Computed values

DFT (r2SCAN) gives Sc₄Ga₃N₇ (Cm) (remark: doubtful: it includes the strain energy of another functional's geometry) a ΔHf of -1.3 eV per atom. DFT-LDA gives CoNiCu (Fmm2) (remark: doubtful: it includes the strain energy of another functional's geometry) a ΔHf of 0.2 eV per atom. PET-OMat-S (machine-learned potential) predicts that CdMnS2 (R3m) (remark: not the ground state) has a ΔHf of -0.6 eV per atom. LAK predicts that anti-Ruddlesden-Popper Sr₄Sb₂O (remark: doubtful: it includes the strain energy of another functional's geometry) has a ΔHf of -1.7 eV per atom. PBE+D3(BJ) predicts that WSnS₂Se₂ (P6̄m2) has a ΔHf of -0.4 eV per atom. DFT (PBEsol) predicts that PbZnS₂ (P3m1) has a ΔHf of -0.5 eV per atom. DFT (r2SCAN) gives CuGaO₂ (R3m) (remark: doubtful: it includes the strain energy of another functional's geometry) a ΔHf of -1.2 eV per atom. DFT (PBEsol) predicts that HfZrO4 (R-3m) has a ΔHf of -3.5 eV per atom. DFT (PBEsol) gives RbLaAl₂Ge₂ (Pmm2) a ΔHf of -0.3 eV per atom. DFT (PBEsol) predicts that VPb₂ (P6₂22) has a ΔHf of 0.5 eV per atom. PET-OMat-S (machine-learned potential) predicts that SrTiNi2As2 (R3m) has a ΔHf of -0.7 eV per atom. DFT (PBE) predicts that ordered Cd₀.₅Zn₀.₅Se (P3m1) has a ΔHf of -0.6 eV per atom. revTPSS predicts that CaSrTi₂O₆ (P4/mmm) (remark: doubtful: it includes the strain energy of another functional's geometry) has a ΔHf of -3.2 eV per atom. DFT (r2SCAN) gives Ir₄CdAlB₄ (C2/m) (remark: doubtful: it includes the strain energy of another functional's geometry) a ΔHf of -0.3 eV per atom. DFT (PBE) predicts that LaCrZnAl3 (Pmma) has a ΔHf of -0.2 eV per atom. DFT (PBE) gives HfZrNb2O8 (C222) a ΔHf of -3.0 eV per atom.